Computed values

ordered ScIn0.5Ga0.5O3 (space group R3, No. 146) by MACE-MPA-0 (machine-learned potential) → formation energy -2.7 eV per atom
Bi2Ba2O5 (space group P21/c, No. 14) by DFT-PBEsol → formation energy -2.0 eV per atom
GaScSb2 (space group P3m1, No. 156) by PW91 → formation energy -0.3 eV per atom
Ga2AsBi (space group P3m1, No. 156) by r²SCAN+D3(BJ) (remark: doubtful: it includes the strain energy of another functional's geometry) → formation energy -0.1 eV per atom
WHfC2 (space group Fd-3m, No. 227) by DFT-PBE → formation energy -0.5 eV per atom
ordered Sn0.5Ge0.25Si0.25 (space group P-4m2, No. 115) by r²SCAN+rVV10 → formation energy 0.1 eV per atom
Sr2SO (space group P4/mmm, No. 123) by vdW-DF-C09 → formation energy -2.6 eV per atom
PbSi3C3Sn (space group P3m1) by rVV10 → formation energy 0.0 eV per atom
ordered GaTe0.5Se0.5 (space group P63mc, No. 186) by DFT (LDA) → formation energy -0.4 eV per atom
GdNi2Si3 (space group P6/mmm) by PET-OMat-S (machine-learned potential) → formation energy -0.6 eV per atom
LiMnNbO4 (space group P4322) by DFT-r2SCAN (remark: not the ground state; doubtful: it includes the strain energy of another functional's geometry) → formation energy -2.5 eV per atom
Co4GeP8 (space group I41/a, No. 88) by DFT-PBE → formation energy -0.2 eV per atom